Calculated properties

| formula | symmetry | system | functional | theoretical minimum direct energy gap [eV] |
|---|---|---|---|---|
| M'-lutetium tantalate | P2/c | uniaxial strain ε = +0.5% along [010] | r2SCAN | 4.902 |